Q: What does PET-OMAD-S (machine-learned potential) give for GeSiN2O [Cc]?
A: The average volume per atom is 13 A^3/atom.